formula, symmetry, theory, remark, result
tetragonal Ca7Co4Sn13, P4/m, r2SCAN meta-GGA, -, mean Bader basin volume (Ca) 14.8 Å³; mean Bader basin volume (Co) 17.2 Å³; mean Bader basin volume (Sn) 30.8 Å³
Cs3GdF6, I4/m, r2SCAN meta-GGA, -, volume 24.1 Å³ per atom
6H-perovskite Ba3CaRu2O9, -, r2SCAN meta-GGA, -, largest spin moment within a sphere 1.41 μB; best other order less best altermagnet -22 meV per magnetic atom
cubic Ba2MnTeO6, Fm-3m, r2SCAN meta-GGA, -, mean spins with what they induce (Mn) 4.94 μB
orthorhombic PbS, Pnma, r²SCAN+rVV10, -, mean Bader charge (Pb) 1.02 e; mean Bader charge (S) -1.02 e
Hf2TiAgN, P4/mmm, r2SCAN meta-GGA, -, "electrons per atom (filled shells, N 2p) 4.1; band centre from the Fermi level (filled shells, N 2p) -5.50 eV"
monoclinic Gd(SO4)Cl, P21/c, r2SCAN meta-GGA, -, volume 14.6 Å³ per atom
monoclinic C16H12CoN2O4, Cc, r²SCAN+rVV10, -, nearest neighbours (H–C) 1.08 Å; nearest neighbours (C–O) 1.24 Å; nearest neighbours (C–C) 1.34 Å; nearest neighbours (N–C) 1.34 Å; nearest neighbours (Co–O) 1.94 Å
hexagonal Sc3Al3C2O5, P63/mmc, r2SCAN meta-GGA, -, distance to the next valence band 0.00 eV
tetragonal CuAg12Au3, P4/mmm, r2SCAN meta-GGA, -, "electrons per atom (filled shells, Cu 3d) 9.8; band centre from the Fermi level (filled shells, Cu 3d) -2.38 eV; electrons per atom (filled shells, Ag 4d) 9.9; band centre from the Fermi level (filled shells, Ag 4d) -4.76 eV; electrons per atom (filled shells, Au 5d) 9.8; band centre from the Fermi level (filled shells, Au 5d) -4.34 eV"
tetragonal Nb4Mn5Al, P4/mmm, r2SCAN meta-GGA, -, mean Bader charge (Nb) 0.65 e; mean Bader charge (Mn) -0.58 e; mean Bader charge (Al) 0.32 e
Rb2Cu3CrF12, C2/m, r²SCAN+U, -, magnetisation 0.13 T
VFe14Ga, Cmmm, r2SCAN meta-GGA, -, plasma frequency 3.86 eV; rms Fermi velocity 3.93 ×10⁵ m/s; resistivity times mean free path 15.3 ×10⁻¹⁶ Ω m²; lowest plasma frequency 3.66 eV; highest plasma frequency 4.09 eV; resistivity times mean free path along best axis 13.0 ×10⁻¹⁶ Ω m²
Y2Zn3In, Fmmm, r2SCAN meta-GGA, -, "electrons per atom (filled shells, In 5p) 3.1; band centre from the Fermi level (filled shells, In 5p) -2.17 eV"
monoclinic Ir3Ge4, C2/m, r2SCAN meta-GGA, -, bulk modulus 146 GPa
trigonal CaOs2O6, P-31m, r2SCAN meta-GGA, -, net magnetic moment 0.00 μB per atom
La2InGa3, Fmmm, r2SCAN meta-GGA, -, interband ε2 (0.5 eV) 9.2; interband ε2 (0.75 eV) 8.9; interband ε2 (1 eV) 13; interband ε2 (1.25 eV) 23; interband ε2 (1.5 eV) 32; interband ε2 (2 eV) 14
monoclinic Y2RhGa2, C2/m, r2SCAN meta-GGA, -, elastic constant (C46) 0.3 GPa
YMgRh4Al2, P4/mmm, r2SCAN meta-GGA, -, elastic constant (C11) 254 GPa; elastic constant (C12) 117 GPa; elastic constant (C13) 106 GPa; elastic constant (C33) 277 GPa; elastic constant (C44) 65.9 GPa; elastic constant (C66) 91.3 GPa
rhombohedral Tl2ScInF6, R-3, r2SCAN meta-GGA, -, volume 18.5 Å³ per atom
monoclinic KY2OsO6, P21/c, r2SCAN meta-GGA, -, net magnetic moment 0.00 μB per atom
tetragonal LaOCl, P4/nmm, r2SCAN meta-GGA, -, calculated least direct gap slope with log volume 2.00 eV; hydrostatic bulk modulus 75.1 GPa
Sr2Ni2In3, C2/m, r2SCAN meta-GGA, "metallic, and in good metals electrons carry most of the heat", bulk over shear modulus 1.97; longitudinal sound speed 3.82 km/s; transverse sound speed 2.10 km/s; mean sound speed 2.34 km/s; Debye temperature 243 K; minimum lattice thermal conductivity 0.54 W/(m K)
rhombohedral Sb4As3, R-3m, r²SCAN+rVV10, -, mean Bader basin volume (Sb) 27.8 Å³; mean Bader basin volume (As) 25.2 Å³